Computed values

- monoclinic HfO2(001) after fluorination, with 7.6 F atoms/nm² in bridge sites, surface Hf atom (bonded to 4 O and 2 F, and to Cl of the adsorbate; 1.0 Å below the adsorbate-free surface's top heavy atom; Hf-O 1.93 to 2.24 Å, Hf-F 2.09 to 2.12 Å, Hf-adsorbate Cl 2.97 Å) beside intact adsorbed AlCl3, areal coverage of 0.95 per square nanometer: r2SCAN on r2SCAN+rVV10 geometries (remark: one of several forms of this termination; the surface is metastable, as it has a lower form) Bader charge of Hf (ground state) 2.66 e, Bader charge of Hf (with the core hole, counting its charge) 2.81 e